Calculated properties

[DD-RSH-CAM with spin-orbit coupling] In4Sb2Se9 (P21/m): theoretical excess of the least direct gap over the band gap by DD-RSH-CAM = 0.12 eV
[r2SCAN] Ti2CoRh (P4/mmm), (212) surface: work function = 3.78 eV